Computed values

At the r2SCAN+rVV10//rev-vdW-DF2 level, ring-opening reaction of cyclo[CCCHCHCHCH]* to adsorbed CCHCHCHCHC over Ru(10-11) (remark: not checked against measurements) shows a reaction energy with each species adsorbed separately of -0.77 eV. According to optB88-vdW//rev-vdW-DF2, the reaction CH3CHC* → CH2CHC* + H* on Si-terminated NiSi2(111) (remark: not checked against measurements) has a reaction energy with each species adsorbed separately of 0.07 eV. According to rev-vdW-DF2 on r2SCAN+rVV10 geometries, the reaction Si-CH3 + NH3 → Si-NH2 + CH4 of one molecule with one Si-CH3 bond in organosilicate glass (SiCOH) with one methyl group to three Si (modelled as Si30C10O55H30) (at one 1.83 Å bond picked for a low transition state, with the attacked Si bonded to 3 O and 1 C, and the leaving C to 3 H and 1 Si at angles of 110°, 111° and 112° to the bond) (remark: the same calculation in r2SCAN+rVV10 missed its lab check on reaction energies; the glass is a bond-switching model) has an overall reaction energy from the separated molecule and glass to the reacted glass and gaseous by-product (negative if exothermic) of -0.73 eV. According to r2SCAN+rVV10//rev-vdW-DF2, Si(CH3)(CHCH2)(ads) → SiCH3(ads) + CH2CH(ads) on Cu(111) (remark: not checked against measurements) has a reaction energy with each species adsorbed separately of 0.53 eV. At the rev-vdW-DF2 level, the reaction Ti(cyclo[CCHCHCHCHCH])* → Ti* + cyclo[CCHCHCHCHCH]* on Si-terminated C54-TiSi2(111) (remark: this method puts whole depositions too far uphill) shows a reaction energy with each species adsorbed separately of 0.99 eV. According to rev-vdW-DF2//r2SCAN+rVV10, the etch step (*N)3SiF + HF(g) → (*N)2SiF2 + *NH (HF breaking the Si-N back bond) on NH<sub>2</sub>/NH-terminated a-Si<sub>3</sub>N<sub>4</sub> (4.3 NH<sub>2</sub> nm⁻², 4.3 NH nm⁻²) (Si site with initial bond lengths Si-F 1.61 Å and Si-N 1.74, 1.74, 1.75 Å, breaking the 1.75 Å bond, 1.16 nm² cell) (remark: not checked against measurements; its edge-sharing tetrahedra may be unusually reactive; one patch of a glass that a learned potential made; one site of one small amorphous model; the surface is metastable, as it has a lower form) has an E(product) − E(separated reactants) of 0.56 eV. According to optB88-vdW//rev-vdW-DF2, H atom transfer from adsorbed C<sub>2</sub>H<sub>4</sub> to the Si-terminated Mo<sub>3</sub>Si(110) surface, leaving CH<sub>2</sub>CH* (remark: not checked against measurements) has a reaction energy with each species adsorbed separately of 0.20 eV. According to optB88-vdW//rev-vdW-DF2, the reaction MoH2Cp2* → MoH2(Cp)* + (Cp)* on Mo(321) (remark: this method puts whole depositions too far uphill) has a reaction energy with each species adsorbed separately of -1.55 eV. According to RPBE//rev-vdW-DF2, the surface reaction MoF* + H* → Mo* + HF* on the Si-terminated tetragonal MoSi<sub>2</sub>(112) surface (remark: this method puts whole depositions too far uphill) has a reaction energy with each species adsorbed separately of 2.02 eV. According to r2SCAN+rVV10//rev-vdW-DF2, the conversion of star-type C4* to CCC* by loss of C* on the (211) face of Rh (star-C4: three bare carbon atoms around a fourth) (remark: not checked against measurements; the slab's lower magnetic state isn't used) has a reaction energy with each species adsorbed separately of -1.38 eV. At the ωB97M-V//r2SCAN+rVV10 level, the reaction FC6H4NH2 → C6H5FN* + H* (by N-H scission, opening one of the surface's Si-O bonds) on methylated a-SiO<sub>2</sub> slab modeling SiOCH, bearing 2.8 Si-CH<sub>3</sub> groups and 1.4 OH groups per nm² (1.45 nm² supercell) (remark: not checked against measurements; one patch of a glass that a learned potential made; the slab may have a lower form) shows an energy change of reaction from isolated reactants to adsorbed products of -0.62 eV. At the r2SCAN+rVV10//rev-vdW-DF2 level, the reaction MoH(NH3)Cp2* → MoH(NH2)Cp2* + H* on Mo/N-terminated β-Mo2N(001) (remark: this method puts whole depositions too far uphill) shows a reaction energy with each species adsorbed separately of -0.70 eV. At the r2SCAN+rVV10 level, the reaction Br* + H* → HBr(g) (recombinative desorption) at the two atoms of one dimer (Si-Br and Si-H) on Si(001)-(2×1) with no spectator adsorbates around the reaction site (2.36 nm² surface cell) (remark: not checked against measurements) shows an overall reaction energy, products separated of 3.00 eV. At the optB88-vdW//rev-vdW-DF2 level, the reaction CCHCHCCCHO* + O* → CCHCHCCCO* + OH* on the Ir(211) surface (remark: not checked against measurements) shows a reaction energy with each species adsorbed separately of 0.20 eV. According to rev-vdW-DF2, the conversion of Ta(CH<sub>3</sub>)(NH<sub>2</sub>)Cl<sub>2</sub>* + H* to Ta(NH<sub>2</sub>)Cl<sub>2</sub>* + CH<sub>4</sub>* on the N termination of ε-TaN(10-11) (remark: this method puts whole depositions too far uphill) has a reaction energy with each species adsorbed separately of 0.43 eV. At the RPBE//rev-vdW-DF2 level, the reaction SiHN(CH3)2* → N(CH3)2* + SiH* on Ru/Si-terminated CsCl-type RuSi(110) (remark: not checked against measurements) shows a reaction energy with each species adsorbed separately of 1.05 eV. At the RPBE//rev-vdW-DF2 level, BHBr<sub>2</sub>(ads) → BHBr(ads) + Br(ads) on the W(110) surface (remark: not checked against measurements) shows a reaction energy with each species adsorbed separately of -1.08 eV. At the ωB97M-V//r2SCAN+rVV10 level, the reaction O-H* + Ru(tmm)(CO)3 → O-Ru(CO)3(tmm·H)* (Ru(tmm)(CO)3 = tricarbonyl(trimethylenemethane)ruthenium) on amorphous Ta<sub>2</sub>O<sub>5</sub> film surface with an areal OH density of 4.7/nm² (1.27 nm² supercell) (remark: not checked against measurements; one patch of a glass that a learned potential made; the slab has a lower form) shows an energy change of reaction from isolated reactants to adsorbed products of -0.98 eV. According to RPBE//rev-vdW-DF2, the reaction Nb(N(CH3)2)2* → Nb(N(CH3)2)* + N(CH3)2* on Si-terminated NbSi2(10-12) (remark: this method puts whole depositions too far uphill) has a reaction energy with each species adsorbed separately of -0.34 eV. According to rev-vdW-DF2, the reaction Al(CH3)2Cl* + IrCl(CO)3* → Al(CH3)2Cl2* + Ir(CO)3* on Al/Ir-terminated IrAl(110) (remark: this method puts whole depositions too far uphill) has a reaction energy with each species adsorbed separately of -0.01 eV. At the r2SCAN+rVV10//rev-vdW-DF2 level, the reaction NH* + O* → OH* + N* on Si-terminated ZrSi2(021) (axes c < a < b) (remark: not checked against measurements) shows a reaction energy with each species adsorbed separately of 0.59 eV. According to optB88-vdW//rev-vdW-DF2, AlBrI<sub>3</sub>* dissociation to AlBrI<sub>2</sub>* + I* on the Al<sub>3</sub>Sc(111) surface exposing both Al and Sc (remark: this method puts whole depositions too far uphill) has a reaction energy with each species adsorbed separately of -0.82 eV. According to r2SCAN+rVV10, the reaction Si-H* + Hf(NMe2)4 → Si-Hf(NMe2)3* + HNMe2 (Hf(NMe2)4 = tetrakis(dimethylamido)hafnium) on dimerized (100) face of Si<sub>0.5</sub>Ge<sub>0.5</sub> (2×1 reconstruction, every dimer atom singly H-terminated) (1.22 nm² supercell) (remark: not checked against measurements; one random arrangement of the alloy) has an energy change of reaction from isolated reactants to adsorbed products of -0.72 eV, a net reaction energy with reactants and products at infinite separation of -0.18 eV and a reaction energy for desorption of the gaseous product of 0.54 eV. According to r2SCAN+rVV10, the reaction O-H* + RuCpEt(CO)2 → O-RuEt(CO)2* + CpH (RuCpEt(CO)2 = dicarbonyl(cyclopentadienyl)(ethyl)ruthenium) on amorphous HfO<sub>2</sub> film surface with an areal OH density of 6.7/nm² (1.19 nm² supercell) (remark: not checked against measurements; one patch of a glass that a learned potential made) has an energy change of reaction from isolated reactants to adsorbed products of -0.36 eV, a net reaction energy with reactants and products at infinite separation of 0.29 eV, a ΔE<sub>rxn</sub> (separated reactants → separated products, surface annealed) of 0.12 eV and a reaction energy for desorption of the gaseous product of 0.65 eV. According to rev-vdW-DF2, the reaction (EtCp)* → cyclo[C(CHCH3)CHCHCHCH]* + H* on Al-terminated RuAl(100) (remark: not checked against measurements) has a reaction energy with each species adsorbed separately of -0.32 eV. At the r2SCAN+rVV10//rev-vdW-DF2 level, CH2CNC(ads) → CH2C(ads) + CN(ads) on Co(0001) (remark: not checked against measurements) shows a reaction energy with each species adsorbed separately of -1.02 eV. According to HSE06-D3(BJ)//r2SCAN+rVV10, the reaction C2H5* → H* + C2H4(g) (β-hydride elimination; the group's β H atom goes to the Si atom that bore the alkyl) at two neighbouring top atoms (Si-C2H5 and Si-H) on otherwise H-terminated 4H-SiC(0001) (0.98 nm² surface cell) (remark: not checked against measurements) has an overall reaction energy, products separated of 1.59 eV, a ΔE<sub>r</sub> to the adsorbed product state, prior to desorption of 1.40 eV and an energy cost of desorbing the gaseous product from the surface of 0.19 eV. At the rev-vdW-DF2 level, the reaction cyclo[CH(SiCl)CHCHCHCH]* → cyclo[CH(Si)CHCHCHCH]* + Cl* on Si-terminated TiSi(210) (axes b < c < a) (remark: not checked against measurements) shows a reaction energy with each species adsorbed separately of 0.19 eV. At the optB88-vdW//rev-vdW-DF2 level, the reaction Al(CH3O)Cl2* → AlCl2* + CH3O* on Al-terminated Al3Ta(110) (remark: this method puts whole depositions too far uphill) shows a reaction energy with each species adsorbed separately of 0.84 eV. According to optB88-vdW//r2SCAN+rVV10, the reaction O-H* + BCl3 → O-BCl2* + HCl on amorphous Si<sub>2</sub>N<sub>2</sub>O surface terminated with 1.7 NH<sub>2</sub>, 3.4 OH and 3.4 NH groups per nm² (1.18 nm² supercell) (remark: not checked against measurements; its edge-sharing tetrahedra may be unusually reactive; one patch of a glass that a learned potential made; the slab has a lower form) has a net reaction energy with reactants and products at infinite separation of -0.86 eV. According to r2SCAN+rVV10, the reaction O-GaEt2* + H2O → O-GaEt(OH)* + C2H6 (co-reactant's ligand exchange; following O-H* + GaEt3 → O-GaEt2* + C2H6; the grafted Ga is bonded to two O of the surface) on OH-covered a-InGaZnO<sub>4</sub> with 6.9 OH nm⁻² (1.16 nm² surface cell) (remark: not checked against measurements; one patch of a glass that a learned potential made) has a net reaction energy including product desorption, from separated reactants to separated products of -0.90 eV, an energy change from the separated reactants to the separated products, at the energetically preferred site found of -1.18 eV, a ΔE<sub>rxn</sub> from the separated reactants to the adsorbed products, prior to desorption of -1.18 eV and an energy cost of desorbing the gaseous product from the surface of 0.28 eV. According to ωB97M-V//r2SCAN+rVV10, the reaction Ru(tmm)(CO)3 → Ru(tmm)(CO)2* + CO (Ru(tmm)(CO)3 = tricarbonyl(trimethylenemethane)ruthenium) at a full inhibitor layer of bis(dimethylamino)dimethylsilane (bound by SiMe2(NMe2)2 + H* → SiC4H12N* + C2H7N; 1.8 per nm²) on amorphous Al<sub>2</sub>O<sub>3</sub> film surface with an areal OH density of 7.2/nm² (1.11 nm² supercell) (remark: not checked against measurements; one patch of a glass that a learned potential made; the slab has a lower form) has an energy change of reaction from isolated reactants to adsorbed products of 0.97 eV and a net reaction energy with reactants and products at infinite separation of 1.20 eV.